Computed values

- CaSO₄ in I4₁/amd: r2SCAN meta-GGA band-gap shift per unit pressure 82.0 meV/GPa, calculated volume deformation potential of the band gap a_V -6.38 eV, calculated a_V (lowest direct gap) -6.38 eV, bulk modulus B 77.8 GPa; vs experiment: CaSO4 (anhydrite, Cmcm): bulk modulus = 54 GPa
- C18H26Lu2N2O20 in P-1: r²SCAN+rVV10 band-gap shift per unit pressure -71.1 meV/GPa, calculated volume deformation potential of the band gap a_V 0.86 eV, calculated a_V (lowest direct gap) 0.76 eV, bulk modulus B 12.1 GPa
- double perovskite Sr₂SmSbO₆: r2SCAN meta-GGA (remark: 4f levels left out) band-gap shift per unit pressure 59.3 meV/GPa, calculated volume deformation potential of the band gap a_V -8.34 eV, calculated a_V (lowest direct gap) -8.97 eV, bulk modulus B 141 GPa
- Al₂(Se₂O₅)(SeO₃)₂ in Pc: r2SCAN meta-GGA band-gap shift per unit pressure 21.5 meV/GPa, calculated volume deformation potential of the band gap a_V -1.57 eV, calculated a_V (lowest direct gap) -1.87 eV, bulk modulus B 73.1 GPa
- Sc₄O₄Se₃ in Amm2: r2SCAN meta-GGA band-gap shift per unit pressure 13.3 meV/GPa, calculated volume deformation potential of the band gap a_V -1.40 eV, calculated a_V (lowest direct gap) -1.34 eV, bulk modulus B 106 GPa
- Ba₂Sc₂(B₂O₅)(BO₃)₂ in C2/c: r2SCAN meta-GGA band-gap shift per unit pressure 7.5 meV/GPa, calculated volume deformation potential of the band gap a_V -0.73 eV, calculated a_V (lowest direct gap) -0.75 eV, bulk modulus B 97.0 GPa
- C₁₀H₅Cl₄NS₂ in P2₁: r²SCAN+rVV10 band-gap shift per unit pressure -91.7 meV/GPa, calculated volume deformation potential of the band gap a_V 0.97 eV, calculated a_V (lowest direct gap) 0.63 eV, bulk modulus B 10.6 GPa
- Ca₂ZrO₄ in Pbam: r2SCAN meta-GGA band-gap shift per unit pressure 5.3 meV/GPa, calculated volume deformation potential of the band gap a_V -0.70 eV, calculated a_V (lowest direct gap) -0.70 eV, bulk modulus B 132 GPa
- CsK(H6TeO6)(SO4) in P21/c: r2SCAN meta-GGA band-gap shift per unit pressure 150 meV/GPa, calculated volume deformation potential of the band gap a_V -4.29 eV, calculated a_V (lowest direct gap) -4.36 eV, bulk modulus B 28.5 GPa
- trirutile Ta₂VO₆: r²SCAN+U band-gap shift per unit pressure -11.7 meV/GPa, calculated volume deformation potential of the band gap a_V 2.41 eV, calculated a_V (lowest direct gap) 2.25 eV, slope of ln(magnetic moment) vs. ln(volume) 0.27, bulk modulus B 206 GPa
- KYW₂O₈ in C2/c: r2SCAN meta-GGA band-gap shift per unit pressure -0.1 meV/GPa, calculated volume deformation potential of the band gap a_V 0.01 eV, calculated a_V (lowest direct gap) 0.50 eV, bulk modulus B 101 GPa
- V₅O₄(BO₃)₂ in P2₁2₁2: r²SCAN+U band-gap shift per unit pressure -2.8 meV/GPa, calculated volume deformation potential of the band gap a_V 0.42 eV, calculated a_V (lowest direct gap) 0.35 eV, slope of ln(magnetic moment) vs. ln(volume) 0.22, bulk modulus B 148 GPa